A defect pair of a Zn vacancy defect and N on the O site in monoclinic InGaZnO₄ [No. 10] (Ga and Zn ordered in rows, charge -2, spin 1/2, on the O site with 2 Ga and 2 Zn at a mean 2.03 Å, about Cs symmetry, nucleus: In with 6 O at 2.14 to 2.23 Å, 3.1 Å from the atom with the most spin) was studied in r²SCAN on HSE06 geometries (remark: the isotropic part lacks core polarization), where its Fermi contact hyperfine parameter a of ¹¹⁵In equals -42.4 MHz and its b(¹¹⁵In) (A∥ = a + 2b) equals 0.29 MHz.
Zn on the In site in c-In₂O₃ (charge 0, spin 1/2, on the In site with 6 O at a mean 2.19 Å, about C2 symmetry, nucleus: In with 6 O at 2.12 to 2.42 Å, 2.42 Å from the atom with the most spin, mean of 2 alike) was studied in DD-PBE0 on HSE06 geometries (remark: a lower, rearranged state exists; the isotropic part lacks core polarization), where its Fermi contact hyperfine parameter a of ¹¹⁵In equals -157 MHz and its b(¹¹⁵In) (A∥ = a + 2b) equals 2.04 MHz.